* VMoC (P3m1), interstitial Se: r2SCAN meta-GGA volume change on inserting one Se atom 17.1 Å3, difference in total cell magnetic moment (with minus without one interstitial Se atom) 0.00 μ_B
* InAlN₂ (Pna2₁): a calculation of effective masses (r²SCAN on HSE06's structure, without spin-orbit coupling) splitting between the top two valence bands at the VBM 0.03 eV
* CuGaTeSe (Cc): r2SCAN meta-GGA crystallographic density Dx 5.77 g cm⁻³, decomposition energy (negative if stable) 14 meV/atom, energy of cohesion 3.33 eV atom⁻¹
* kesterite Cu2ZnGeS4 (I-4): r²SCAN+rVV10 minimum surface energy among terminations of the (001) plane 0.783 J m-2, WF of the (001) termination with the lowest surface energy 5.77 eV
* Bi-I, (0001) slab: r2SCAN meta-GGA WF 4.04 eV [expt.: Bi (R-3m): work function 4.22 eV (relatively uncertain, photoemission)]
* V₅Ge₃B (P6₃/mcm), (21-30) slab: r2SCAN meta-GGA surface energy per unit area 2.06 J m-2
* CdZn₄Te₄Se (Imm2), gallium dopant on a zinc site: r²SCAN+rVV10, against HSE06's band edges position of the defect's donor level below E_CBM 0.30 eV, energy of the defect's acceptor level (E_VBM = 0) 1.73 eV, depth ΔE of the deepest defect level from the closer of Ec and Ev 0.30 eV
* Y₄SiC₂ (Cmcm), (0 0 1) slab: r²SCAN+rVV10 WF 3.05 eV